Calculated properties

* Hf2TiS6, 2D form, isotropic in-plane strain of -0.5%: GGA-PBEsol E_strain 0.738 meV/atom, mean in-plane stress (σxx + σyy)/2 (negative in compression) -0.508 N/m
* corundum (aluminium oxide): GGA-PBE calculated energy band gap 6.04 eV [expt.: band gap = 8.86 eV (sapphire, perpendicular orientation)]
* alpha-gallium orthoarsenate, (11-20)-plane biaxial strain: +3%: GGA-PBEsol (remark: doubtful) harmonic mean of the directional hole effective masses 3.275 m_0
* LiInPBr [R3m]: PBE+D3(BJ) calculated smallest valence-to-conduction band gap at the same k-point 1.328 eV
* Nb2C [Fd-3m]: GGA-PBEsol crystal density 7.903 g/cm^3, avg. NN distance rNN 2.168 angstrom, lattice constant a 8.729 angstrom, average nearest-neighbor distance at the 3-coordinate Nb site 2.168 angstrom [expt.: Nb2C (phase not stated): density = 7.83 g/cm³]
* Cr2As [P4/nmm], (001)-plane biaxial strain: +1%: LDA lattice constant a 3.493 angstrom, c-axis lattice parameter 6.151 angstrom, crystal density 7.917 g/cm^3, avg. NN distance rNN 2.413 angstrom, min. Cr–1NN distance 2.384 angstrom, distance from Cr to its farthest first-shell neighbor 2.660 angstrom [expt.: unstrained Cr2As (tetragonal, P4/nmm): a = 3.61, c = 6.33 Å, density = 7.04 g/cm³ (298 K)]
* Bi2VAsO8 [I-4], (110) biaxial strain, ε∥ = +1.6%, ε⊥ = 0: PET-OMat-S (machine-learned potential) E_strain 5.754 meV/atom, mean in-plane stress σ∥ (positive = tensile) 4.144 GPa
* titanium [Fm-3m], (110) biaxial strain, ε∥ = +3%, ε⊥ = 0: GGA-PBEsol electronic DOS in a window of about ±0.2 eV centered on the Fermi energy 1.762 states/eV per atom, mean carrier speed at the Fermi energy 3.314 10⁵ m/s, E_strain 20.09 meV/atom, mean in-plane stress σ∥ (positive = tensile) 7.002 GPa